Calculated properties

Crystal & Space group & System & Method & Volume [Å³/atom] \\
\hline
PdNiGe2 & Pmn21, no. 31 & (001) biaxial strain, ε = +1.5% & PET-OMat-S (machine-learned potential) & 15.4 \\
BiMn5Ni2O12 & Cm, no. 8 & - & PBE+U & 10.5 \\